Formula; Space group; Case; Method; Remark; Total magnetic moment per cell [μ_B]; Largest atomic spin magnetic moment [μ_B]
Ga6In2Se7S; P3m1, #156; Cl dopant on a Se site (site 3 of 7), on 1 of 21 sublattice sites; rVV10; doubtful; 0.341; 0.028